Calculated properties

r²SCAN run on Ag2Eu3 (R-3) finished: maximum local magnetic moment = 6.97 μ_B, magnetization = 1.67 T, unsigned degree of spin polarisation at E_F = 58 %, lowest energy among non-FM spin configurations, referenced to FM = 6 meV per magnetic atom
r²SCAN+rVV10 run on SrSc3Mg2 (P-6m2) finished: maximum local magnetic moment = 0.40 μ_B, magnetization = 0.00 T, unsigned degree of spin polarisation at E_F = 0.00 %, lowest energy among non-FM spin configurations, referenced to FM = -18.7 meV per magnetic atom
r²SCAN run on Al7BeO48Ta16 (Amm2) finished: maximum local magnetic moment = 0.18 μ_B, magnetization = 0.02 T, lowest energy among non-FM spin configurations, referenced to FM = -9 meV per magnetic atom
r²SCAN+rVV10 run on Al7As7ClGa6MoSb6 (R3) finished: maximum local magnetic moment = 2.76 μ_B, magnetization = 0.00 T, unsigned degree of spin polarisation at E_F = 0.00 %, lowest energy among non-FM spin configurations, referenced to FM = -12 meV per magnetic atom